First-principles data

[PBEsol ΔSCF on r²SCAN+rVV10 geometries] clean In0.5Ga0.5As(110) slab, F atom (bonded to Ga of the surface) of reacted ClF3 (split into Cl (on As and In), F (on Ga), F (on In) and F (on Ga and In)), adsorbed at a surface density of 0.69 × 10¹⁴ per cm² (remark: its lab check passed, but had no case like this; the alloy is an ordered stand-in; other products may be lower): F 1s core-level binding energy (CLBE, from the surface's pre-adsorption vacuum level, aligned to one measured peak) = 688.37 eV
[HSE06] As dangling bond (back-bonds to one As, one Ga and one In) near Al2O3 on In0.5Ga0.5As(001) with an As-terminated surface, 1.4 Å into the In0.5Ga0.5As from interface 2, the lower As-terminated (001) face of In0.5Ga0.5As against Al2O3, total charge 0, reaction: among the atoms of As-H + HF, a step that breaks As-H, As-H and Al-F and forms As-F and H-H (remark: one path at one site in one model; a more direct path may be much lower; an end point may not be fully relaxed; more than one step, with one saddle converged; not checked against measurements): Ea,fwd = 2.27 eV
[ωB97M-V/C-PCM//B3LYP-D4] the aqueous cleavage of the Si-O bond of SiF3-OTi(OH)3 (a cluster model of a silicate of Ti) by HF2⁻, 3 further explicit waters, etchant at 1 mol/L, associative path (remark: this method missed its lab check; the change with temperature is unreliable; the metal has fewer neighbors than in many solids, so may react far more easily than its film; the metal may hold too few waters; forms with a further bridge, which can be much lower, were left out): log10 of the Eyring rate constant per bond (s⁻¹) at 80 °C and 1 M etchant = 2.1
[rev-vdW-DF2//r²SCAN+rVV10] SnF4(001), ligand transfer F* + HCl → Cl* + HF, which hands Cl to a top Sn atom (originally bonded to 6 F), 1.65 nm² cell (remark: not checked against measurements): initial-state adsorption energy E_ads (negative values indicate binding) = -0.18 eV, energy of the separated products relative to the separated reactants = -0.33 eV
[r²SCAN+rVV10] otherwise Cl-covered Ge(001)-2×1, reaction NH3(g) → NH2* + H* (dissociative adsorption) at the two atoms of one dimer (bare Ge and bare Ge), 2.56 nm² cell: new N-Ge bond length in the product = 1.83 Å, new H-Ge bond length in the product = 1.53 Å
[LC-ωPBE-D3(BJ)/SMD//B3LYP-D4] hydrolysis of the Si-Si bond in SiH2(SiH3)-SiH3 (a cluster model of silicon) in aqueous solution, 1 extra explicit H2O, pure water with no added etchant, direct, adduct-free (remark: this method missed its lab check): relative Gibbs energy of the pre-reactive complex (25 °C, separated reactants as zero) = 19.3 kJ/mol, ΔG(TS) relative to separated reactants (Si–O formation, Si–Si scission, H transfer, 25 °C) = 172.7 kJ/mol, Gibbs energy ΔG of the post-reactive complex relative to the reactants at infinite separation (25 °C) = -32.5 kJ/mol
[HSE06] interstitial H near the interfaces of the ZrO2/SiO2/Si(001) structure, 2.4 Å into amorphous ZrO2 from interface 2, the first SiO2/ZrO2 interface, bonded to 1 O at charge +1 and to 2 Zr at charge -1 (remark: one site in one model; the H stays a proton, with its electrons on the stack's own atoms; this method missed its lab check): Fermi contact coupling of 91Zr at the atom carrying the most spin, charge state 0 = -86.4 MHz
[PBEsol ΔSCF on r²SCAN+rVV10 geometries] hydroxylated (-111) facet of m-HfO2 bearing 2.3 terminal and 2.3 bridging OH groups plus 2.3 adsorbed H2O per nm², C atom (in C4F5; bonded to 2 F and C) of reacted hexafluorobutadiene (split into F (on Hf) and C4F5 (on O)), adsorbed at a surface density of 0.76 × 10¹⁴ per cm² (remark: its lab check passed, but had no case like this; other products may be lower; less sure, as electrons probably drifted into a level that the hole pulls down): C 1s core-level binding energy (CLBE, from the surface's pre-adsorption vacuum level, aligned to one measured peak) = 293.90 eV
[r²SCAN on r²SCAN+rVV10 geometries] bare Cu(111), C atom (in C2H4; bonded to 2 H and C, and to Cu of the surface; one of 2 alike) of the adsorbed product of the step Et* → CH2=CH2* + H* (earlier: Et is adsorbed alone), coverage 1.14 per nm² (remark: the product may have lower forms): Bader atomic charge q(C) in the electronic ground state = -0.18 e, Bader charge of C with the core hole (hole charge included) = -1.26 e, increase in the adsorbate's Bader electron population with the core hole (an overestimate of the charge transfer) = 0.80
[HSE06] Zr on Mo's site beside an adatom of H in free-standing monolayer 2H-MoTe2 (remark: the same atoms are lower as another defect; such sites, shapes and spins missed their lab check): dNN(Zr–H), q = +1 = 1.99 Å, QB(Zr) at q = +1 = 1.60 e, dNN(H–Te), q = +1 = 1.87 Å, QB(H) at q = +1 = -0.26 e, overall spin moment when the charge is 0 = 1 μB, dNN(Zr–H), q = 0 = 1.99 Å
[HSE06] rutile titania, technetium dopant on a titanium site, charge -2, spin 3/2, about Cs symmetry, nucleus: O with 3 Ti at 1.87 to 2.03 Å, 4.58 Å from the atom with the most spin (remark: this charge is never the stable one; the sign means little, as η is near 1): ¹⁷O quadrupole coupling constant = 1.22 MHz, EFG asymmetry (Vxx − Vyy)/Vzz = 0.99
[r²SCAN+rVV10] wurtzite GaN with Sr on 25% of the cation sites and Ti on 25% of the cation sites, stress-free, one quasi-random Ga24Sr12Ti12N48 cell: (Z*11 + Z*22)/2 of N, mean, with axis 3 along c = -2.89 e, average Born effective charge of N along the c axis = -2.94 e
[G0W0@ωB97X-D3(BJ)//ωB97X-D3(BJ)] gaseous MeNH2, name: methylamine: vertical ionization energy from occupied level 1 (counted from the HOMO, degenerate levels as one) = 9.8 eV, vertical ionization energy from occupied level 2 (counted from the HOMO, degenerate levels as one) = 13.6 eV, vertical ionization energy from occupied level 3 (counted from the HOMO, degenerate levels as one) = 14.5 eV, vertical ionization energy from occupied level 4 (counted from the HOMO, degenerate levels as one) = 15.5 eV, vertical ionization energy from occupied level 5 (counted from the HOMO, degenerate levels as one) = 17.2 eV
[r²SCAN on HSE06 geometries] bixbyite indium sesquioxide (Ia-3), complex formed by a carbon dopant on an oxygen site and a titanium dopant on an indium site, charge +2, spin 1/2, on the In site with 6 O at a mean 2.19 Å, about C1 symmetry, nucleus: In with 5 O at 2.13 to 2.22 Å and 1 C at 2.46 Å, 2.46 Å from the atom with the most spin: quadrupolar coupling constant CQ of ¹¹⁵In = 134 MHz, local spin population from Voronoi analysis = 0.045 electrons
[HSE06 on r²SCAN geometries] amorphous indium-zinc oxide (2:1 In:Zn), O atom (of those within 4 Å) whose 1s level changes most at an O vacancy holding one H (charge -1; with two electrons trapped on metals) (remark: such values missed their lab check; a learned potential made the glass; most sites may ionize in a larger cell; some sites aren't minima in HSE06; some sites include a lasting rearrangement of the glass; most sites are probably less stable than at charge +1): average absolute ¹⁷O quadrupole coupling constant C_Q for the 3 sites where O is bonded to 3 In and 1 Zn = 2.46 MHz, site-averaged ¹⁷O quadrupolar coupling magnitude abs(C_Q) over 5 sites bonded to 4 In = 2.43 MHz
[r2SCAN] amorphous gallium-zinc oxide (1:1 Ga:Zn), Zn atom (bonded to 3 O; 3.67 Å from the defect) at an O vacancy (charge 0; the missing O was bonded to 2 Ga and 1 Zn; nearest metals Ga at 1.5 Å, Ga at 1.6 Å, Zn at 2.3 Å, Zn at 3.3 Å and Ga at 3.6 Å) (remark: not checked against measurements; a learned potential made the glass; with the core hole its sign may differ): Zn 1s BE shift (initial state only) vs. mean Zn BE of the defect-free film = 0.67 eV, initial-state ΔBE(Zn 1s) vs. the same atom without the defect = 0.09 eV
[LAK on r²SCAN geometries] amorphous indium-zinc oxide (1:2 In:Zn), O atom (bonded to 1 In and 3 Zn; 1.74 Å from the defect) at interstitial H (charge -1; as a hydroxyl; nearest metals Zn at 2.4 Å, Zn at 2.4 Å, Zn at 2.4 Å, Zn at 2.4 Å and In at 2.5 Å) (remark: such values missed their lab check; a learned potential made the glass; it may ionize in a larger cell; metals trap two of the electrons, and in HSE06 such forms are almost never as stable as charge +1): ¹⁷O quadrupolar coupling constant C_Q = 2.25 MHz
[r²SCAN with HSE06 band edges] GaAl7N8 (Cm), Re on Ga's site, an ordered alloy, in the growth that favours it most, with chemical potentials relative to the elements of 0 eV for Re and -0.27 eV for Ga (remark: not checked against measurements): energy of formation for net charge +2 with the electron chemical potential at the VBM = -0.64 eV, energy of formation for net charge +1 with the electron chemical potential at the VBM = 1.78 eV, energy of formation for net charge 0 with the electron chemical potential at the VBM = 5.02 eV, energy of formation for net charge -1 with the electron chemical potential at the VBM = 9.33 eV, energy of formation for net charge -2 with the electron chemical potential at the VBM = 14.25 eV, E_form (EF at midgap) = 4.40 eV
[r²SCAN ΔSCF on r²SCAN+rVV10 geometries] (2×1)-reconstructed bare diamond(100) surface with unbuckled dimers, N atom (in C4H12NSi; bonded to 2 C and Si) of reacted SiMe3(NMe2) (split into C4H12NSi (on C) and CH3 (on C)), adsorbed at a surface density of 0.99 × 10¹⁴ per cm² (remark: its lab check passed, but had no case like this; other products may be lower): N 1s core-level binding energy (CLBE, from the surface's pre-adsorption vacuum level, aligned to one measured peak) = 404.09 eV
[r2SCAN] GaSb (space group F-43m) doped with Se to 1.1×10²¹ cm⁻³ (6.25% substitution of Sb), periodically arranged neutral impurities, cell dimensions from r2SCAN+rVV10 for the undoped crystal, no spin-orbit interaction (remark: not checked against measurements): shift of the valence band maximum on doping, referenced to the host atomic cores = -0.150 eV, remaining spectral weight at the top of the valence band = 94 %, percentage contribution of selenium to the valence band maximum (VBM) = 2.4 %, CBM energy of the doped crystal relative to the pristine CBM, after alignment at the host cores = -0.381 eV, spectral weight retained by the conduction band edge = 85 %, projection of the CBM state onto Se = 4.0 %
[r²SCAN+rVV10] S-substituted polar orthorhombic HfO2 (Pca2_1) with S on 6.25% of the anion sites, Hf32O60S4 supercell, zero stress: density = 10.337 g/cm^3, effective polar phonon frequency = 281 cm-1
[binary-encounter-Bethe (BEB) theory on Hartree-Fock orbitals with an ωB97M-V threshold] gaseous AlH(NiPr2), name: (diisopropylamido)hydridoaluminium (remark: this method missed its lab check): total electron ionization (EI) cross-section maximum = 21.5 Å²
[r2SCAN] amorphous gallium-zinc oxide (1:5 Ga:Zn), Zn atom (bonded to 4 O; 3.42 Å from the defect) at an O vacancy (charge +2; the missing O was bonded to 4 Zn; nearest metals Zn at 2.1 Å, Zn at 2.6 Å, Zn at 2.7 Å, Zn at 2.8 Å and Zn at 3.4 Å) (remark: such values missed their lab check; a learned potential made the glass; the sign means little, as η is near 1): ⁶⁷Zn quadrupole coupling C_Q (eQV_zz/h) = 19.3 MHz, electric-field-gradient (EFG) asymmetry η = 0.90
[HSE06] oxygen vacancy near the a-ZrO2/a-SiO2 interface, 1.3 Å from interface 2 in a-ZrO2, coordinated by 3 Zr (remark: one site in one model; the defect moves or rebonds away from this site): total spin moment in charge state +2 = 0.00 μB, smallest Zr-Zr interatomic distance across the vacant site (charge state +2) = 3.16 Å